chlorinated α-Al2O3(0001), with 5.1 terminal Cl and 5.1 bridging OH per nm², surface Al atom (bonded to 3 O, and to N of the adsorbate; 2.2 Å below the adsorbate-free surface's top heavy atom) beside the adsorbed product of the step O-H* + Zr(NMe2)4 → O-Zr(NMe2)3* + HNMe2, coverage 0.73 per nm² | PBEsol ΔSCF on r²SCAN+rVV10 geometries (remark: its lab check passed, but had no case like this; the product may have lower forms) | Al 2p3/2 binding energy shift relative to the substrate peak: -0.20 eV